orthorhombic TaCoNiIr (Pmmm) by r2SCAN meta-GGA => log-log slope of magnetic moment versus volume 2.38, bulk modulus 266 GPa
tetragonal SrCaFeO4 (I4mm) by r2SCAN+U => log-log slope of magnetic moment versus volume 0.22, bulk modulus 134 GPa
cubic CuV4S8 (F-43m) by r2SCAN meta-GGA => log-log slope of magnetic moment versus volume 0.80, bulk modulus 78.3 GPa
orthorhombic NbFe2B4 (Immm) by r2SCAN meta-GGA => log-log slope of magnetic moment versus volume 2.26, bulk modulus 242 GPa
monoclinic Y2CuSn2 (C2/m) by r2SCAN meta-GGA => log-log slope of magnetic moment versus volume -0.04, bulk modulus 76.9 GPa
triclinic Zn2GaF8 (P-1) by r2SCAN+rVV10 => log-log slope of magnetic moment versus volume 0.01, bulk modulus 36.8 GPa
tetragonal WCo5Ga4 (P4/mmm) by r2SCAN meta-GGA => log-log slope of magnetic moment versus volume 3.03, bulk modulus 179 GPa
PuNi3-type PrNi3 by r2SCAN meta-GGA (remark: 4f moments left out) => log-log slope of magnetic moment versus volume 3.04, bulk modulus 129 GPa